Task: estimate the DFT-LDA result for a neutral H interstitial defect in Al1 Ga7 P8 (space group Pm) (32-site supercell, all Δμ = 0 relative to the elemental phases) (remark: doubtful: it includes the strain energy of another functional's geometry).
Answer: formation energy 1.49 eV